Calculated properties

an independent-particle absorption spectrum (r2SCAN+rVV10, shifted to HSE06's gap) run on S₄TaTl₃ [No. 217], gap: HSE06, wavelength: 589, thickness: 500 finished: calculated absorption onset offset E_onset − Eg = 0.20 eV, spread in the absorption edge across light polarizations = 0.00 eV, abs. coeff. (589 nm) = 0.00 per μm, photovoltaic efficiency limit for an absorber thickness of 500 nm = 1.6 %, νd = 9.6
an independent-particle absorption spectrum (r2SCAN+rVV10, shifted to HSE06's gap) run on IMo₂NbTe₅ [No. 160], gap: HSE06, wavelength: 589, thickness: 500 finished: calculated absorption onset offset E_onset − Eg = 0.77 eV, real part of the complex refractive index at 589 nm = 4.96, birefringence at a wavelength of 589 nm = 1.559
an independent-particle absorption spectrum (r2SCAN+rVV10, shifted to HSE06's gap) run on lithium aluminum disulfide (LiAlS₂) [No. 26], gap: HSE06, wavelength: 589, thickness: 500 finished: calculated absorption onset offset E_onset − Eg = 0.45 eV, spread in the absorption edge across light polarizations = 0.53 eV, abs. coeff. (589 nm) = 0.00 per μm, photovoltaic efficiency limit for an absorber thickness of 500 nm = 0.0 %, real part of the complex refractive index at 589 nm = 2.09, birefringence at a wavelength of 589 nm = 0.027
an independent-particle absorption spectrum (r2SCAN, shifted to HSE06's gap) run on ordered Ga₀.₅Al₀.₅GeTe [No. 160], gap: HSE06, wavelength: 808, thickness: 500 finished: calculated absorption onset offset E_onset − Eg = 0.53 eV, real part of the complex refractive index at 808 nm = 3.35, birefringence at a wavelength of 808 nm = 0.368
an independent-particle absorption spectrum (r2SCAN, shifted to G0W0's gap) run on YTh2SiN5 [P4/ncc], gap: G0W0, wavelength: 589, thickness: 500 finished: calculated absorption onset offset E_onset − Eg = 0.12 eV, real part of the complex refractive index at 589 nm = 2.73, birefringence at a wavelength of 589 nm = 0.048
r2SCAN+U run on tetragonal MnO₄V₂ [No. 88], gap: own, wavelength: 589, thickness: 500 finished: calculated absorption onset offset E_onset − Eg = 0.03 eV, calculated Kane energy at the minimum direct band gap = 0.06 eV, real part of the complex refractive index at 589 nm = 1.95, birefringence at a wavelength of 589 nm = 0.088
r2SCAN+U run on LiMnO₄V [No. 63], gap: own, wavelength: 589, thickness: 500 finished: calculated absorption onset offset E_onset − Eg = 0.10 eV, spread in the absorption edge across light polarizations = 0.03 eV, abs. coeff. (589 nm) = 0.00 per μm, photovoltaic efficiency limit for an absorber thickness of 500 nm = 9.5 %, real part of the complex refractive index at 589 nm = 2.42, birefringence at a wavelength of 589 nm = 0.173
an independent-particle absorption spectrum (r2SCAN+rVV10, shifted to HSE06's gap) run on Al₄BiSe₅ [No. 25], gap: HSE06, wavelength: 589, thickness: 500 finished: calculated absorption onset offset E_onset − Eg = 0.66 eV, real part of the complex refractive index at 589 nm = 2.91, birefringence at a wavelength of 589 nm = 0.344
an independent-particle absorption spectrum (r2SCAN, shifted to HSE06's gap) run on Pb3O4 [P42/mbc], gap: HSE06, wavelength: 589, thickness: 500 finished: calculated absorption onset offset E_onset − Eg = 0.09 eV, real part of the complex refractive index at 589 nm = 2.47, birefringence at a wavelength of 589 nm = 0.105; vs lab value: refractive index 2.42 (at 589 nm), size of the birefringence 0.01 (tetragonal, at 589 nm)
r2SCAN run on MgScSe₄Y [No. 74], gap: own, wavelength: 589, thickness: 500 finished: calculated absorption onset offset E_onset − Eg = 0.60 eV, calculated Kane energy at the minimum direct band gap = 0.05 eV, real part of the complex refractive index at 589 nm = 2.90, birefringence at a wavelength of 589 nm = 0.111
an independent-particle absorption spectrum (r2SCAN, shifted to G0W0's gap) run on LiPSr [No. 194], gap: G0W0, wavelength: 589, thickness: 500 finished: calculated absorption onset offset E_onset − Eg = 0.10 eV, real part of the complex refractive index at 589 nm = 2.79, birefringence at a wavelength of 589 nm = 0.314
an independent-particle absorption spectrum (r2SCAN+rVV10, shifted to HSE06's gap) run on Se₃SnZr [No. 62], gap: HSE06, wavelength: 589, thickness: 500 finished: calculated absorption onset offset E_onset − Eg = 0.21 eV, real part of the complex refractive index at 589 nm = 3.97, birefringence at a wavelength of 589 nm = 0.645